O replacing N (O(N)) (site 6 of 7) in HfTi3Cr3N7 (I4mm, no. 107) (x_O = 7.14%) was studied in PBEsol+DMFT (remark: not the ground state), where its largest lasting magnetic moment of any d shell in the paramagnetic regime equals 3.452 Bohr magnetons and its largest instantaneous d-shell magnetic moment equals 3.635 Bohr magnetons.
Ca3Ir4Sn4 (I-43m, no. 217) was studied in PBEsol, where its bulk modulus B equals 111 GPa.
Within LDA, Sr3Ca5 (Cmmm) (remark: doubtful: it includes the strain energy of another functional's geometry) is found to have an enthalpy of formation of 0.1 eV atom⁻¹.
Within PBEsol, PbBiPO5 (P-1) is found to have a cell volume per atom of 15 A^3/atom.
MgPdAuZn5 (C2/m, no. 12) was studied in HSE06 (remark: doubtful), where its mixing enthalpy with respect to Immm MgPd2Zn5 and Immm MgAu2Zn5 equals 5.578 meV per atom.
Within PBEsol, MoInO4 (I41md, no. 109) is found to have an enthalpy of formation of -1.8 eV atom⁻¹.
ScRhAu2 (I-4m2, no. 119) was studied in PBEsol, where its enthalpy of formation equals -0.7 eV atom⁻¹.
SnPtS4 (P2/m, no. 10) was studied in DD-RSH-CAM, where its calculated E_g equals 1.8 eV.
The (110) surface of WPt4 (I4/m, no. 87) (4.4 Å thick film) was studied in optB86b-vdW, where its work function equals 5.5 eV.
Within PBEsol, the (001) surface of pyrite-type ruthenium diselenide (6.0 Å thick film) is found to have a surface energy γ of 1.2 J m⁻².
Neutral O in an interstitial position (O(i)) in Sr2Bi3 (Pnna, no. 52) (40-atom supercell) was studied in SCAN+rVV10, where its density of states N(E) averaged over approximately E_F ± 0.4 eV equals 0.348 states/eV per atom.
A neutral missing In atom (v(In)) (site 2 of 2) in In3Al2As5 (C2/m, no. 12) (supercell size: 30 atoms, reference: pure elements) was studied in r²SCAN+rVV10, where its formation energy equals 1.6 eV.
Within r²SCAN+SOC, the (110) surface of TiTa2NbC4 (P4mm) (11.0 Å film) is found to have a surface energy γ of 1.7 J m⁻².
Within HSE06, Bi replacing Hf (Bi(Hf)) in HfNi2Si2 (I4/mmm, no. 139) (1/5 substitution) is found to have an energy of substitution of 4.4 eV.
A sheet of ZrNb2Te6 (C2/m) (1 layer) was studied in optB86b-vdW, where its work function equals 4.9 eV.
The (110) surface of Sc2RuIn (P4/mmm, no. 123) (9.2 Å thick film) was studied in r2SCAN, where its density of states N(E) averaged over approximately E_F ± 0.2 eV equals 0.720 states/eV per atom.
A neutral missing As atom (v(As)) (next to 1 Ga and 3 In) in InGaAs2 (I-42m, no. 121) (supercell size: 32 atoms, reference: pure elements) was studied in PET-MAD-S 1.6 (machine-learned potential), where its formation energy equals 2.4 eV.
In2Ga3AlAs6 (P2, no. 3) was studied in r2SCAN, where its a equals 5.808 Å, its b equals 5.833 Å and its c-axis lattice parameter equals 9.183 Å.
Within PBEsol, V4Co4Ni (I4/mmm) is found to have an enthalpy of formation of -0.2 eV atom⁻¹.
SnGeSe3 (P21/c, no. 14) was studied in r²SCAN+rVV10, where its average Se nearest-neighbor distance equals 2.366 Å.
Within HSE06, Ag2Cu7 (I4/mmm, no. 139) is found to have a calculated E_g of 0.0 eV.
In experiments on bulk TeI (β, C2/m), the band gap is 0.78 eV (single crystal, thermal gap from conductivity, electrical conductivity vs temperature). A nanosheet of β-tellurium monoiodide (2L) was studied in revTPSS, where its calculated E_g equals 1.0 eV.
Within WC, the (010) surface of Ca2CrSbO6 (P21/c) (11.0 Å film) is found to have a conduction band minimum below the vacuum level of 4.4 eV.
Within r2SCAN, Ti2FePtSb2 (I-42d) is found to have a cell volume per atom of 18 A^3/atom.
Within r2SCAN, SrYSb (I4/mmm, no. 139) is found to have a cell volume per atom of 34 A^3/atom.
Within SCAN+rVV10, Co replacing Bi (Co(Bi)) in Bi2Si3O9 (P63/m, no. 176) (1/4 substitution) is found to have a total spin moment per cell of 4.001 Bohr magnetons and a maximum local spin moment of 3.007 Bohr magnetons.
A neutral K interstitial (K(i)) in rock-salt potassium hydride (32-atom supercell) was studied in LDA, where its calculated maximum gap around the Fermi energy equals 3.077 eV and its calculated HOMO-LUMO energy gap ΔE_HL equals 0.000 eV.
Within rVV10, I replacing Cl (I(Cl)) (site 2 of 3) in TiN3Cl3 (P-1, no. 2) (1/12 substitution) is found to have an energy of substitution of 1.0 eV.
Within PBEsol, a neutral missing Ti atom (v(Ti)) in Ti3Ir2NiAl3 (P-62m, no. 189) (27-atom supercell) is found to have a density of states N(E) averaged over approximately E_F ± 0.4 eV of 0.597 states/eV per atom.
Within r²SCAN+rVV10, the (110) surface of TiIrO4 (I41md, no. 109) (6.9 Å thick film) is found to have a density of states N(E) averaged over approximately E_F ± 0.2 eV of 0.576 states/eV per atom.
Within r²SCAN+D3(BJ), Ba2ThAg2Se5 (C2/m, no. 12) is found to have a calculated E_g of 1.3 eV.
The (100) surface of Zn3SSe2 (I-4m2, no. 119) (3.9 Å thick film) was studied in HISS+SOC, where its ionization potential equals 6.7 eV.